Crystal & Case & Method & Result \\
\hline
gaseous Sn(NMe2)4 & name: tetrakis(dimethylamido)tin (TDMASn) & ωB97M-V without VV10//ωB97X-D3(BJ) & total dipole moment 0.00 D \\
gaseous CdC10H20N2S4, the monomer of Cd2(S2CNEt2)4 & from the crystal with space group P21/c, 2 formula units per primitive cell & rev-vdW-DF2 & total dipole moment 0.00 D; smallest harmonic vibrational wavenumber ν̃_min 15 cm^-1 \\
gaseous Ge(OH)2 & name: dihydroxogermanium & ωB97M-V without VV10//ωB97X-D3(BJ) & total dipole moment 2.03 D \\
gaseous SbH2(OEt) & name: ethoxodihydridoantimony & ωB97M-V without VV10//ωB97X-D3(BJ) & total dipole moment 1.02 D \\
gaseous GeMe2Et & name: ethyldimethylgermanium & ωB97M-V without VV10//ωB97X-D3(BJ) & total dipole moment 0.55 D \\
gaseous AsH & - & PBE0-D3(BJ) & permanent dipole moment 0.14 D; E(HOMO) -6.99 eV; calculated HOMO–LUMO gap 4.14 eV; ZPE 12.9 kJ/mol; absolute entropy at 298 K (standard state) 208 J/(mol K); harmonic frequency of the strongest IR band 2162 cm^-1 \\
gaseous SnMe3(NEtMe) & - & PBE0-D3(BJ) & permanent dipole moment 0.82 D; E(HOMO) -5.69 eV; calculated HOMO–LUMO gap 5.34 eV; ZPE 571.8 kJ/mol; absolute entropy at 298 K (standard state) 498 J/(mol K); harmonic frequency of the strongest IR band 775 cm^-1 \\
gaseous Mo(CH3)I3 & - & ωB97X-D3(BJ) & permanent dipole moment 1.53 D \\
gaseous COI2 & name: diiodooxocarbon & ωB97M-V without VV10//ωB97X-D3(BJ) & total dipole moment 1.37 D \\
gaseous [BMe2Et]2 & - & PBE0-D3(BJ) & permanent dipole moment 0.07 D; E(HOMO) -8.11 eV; calculated HOMO–LUMO gap 7.85 eV; ZPE 746.5 kJ/mol; absolute entropy at 298 K (standard state) 558 J/(mol K); harmonic frequency of the strongest IR band 1326 cm^-1 \\
two-atom system of uncharged C and Xe in free space & sign convention: + for a positive Xe end, state: lowest found & scalar-relativistic r2SCAN & electric dipole moment μ(r = 1.6 Å) 4.18 D; electric dipole moment μ(r = 1.8 Å) 3.87 D; electric dipole moment μ(r = 2 Å) 3.44 D; electric dipole moment μ(r = 2.2 Å) 2.96 D; electric dipole moment μ(r = 2.4 Å) 2.49 D \\
gaseous MoO(SiH3O)(SiH3)Br2 & - & ωB97X-D3(BJ) & permanent dipole moment 1.85 D \\